| Compound | Theory | Remark | ZPE-uncorrected reaction energy (electronic energies only) [eV] | Free energy change of the reaction at 200 °C, 1 bar of each gas [eV] | Free energy change of the reaction at 300 °C, 1 bar of each gas [eV] | Free energy change of the reaction at 400 °C, 1 bar of each gas [eV] |
|---|---|---|---|---|---|---|
| the reaction W((CH3)3CN)2(N(CH3)2)2(g) + 6 H2O2(g) → W(s) + 12 CO(g) + 21 H2(g) + 2 N2(g) | RPBE//rev-vdW-DF2 | this method missed its lab check, putting depositions too far uphill | 2.28 | -20.53 | -24.25 | -27.99 |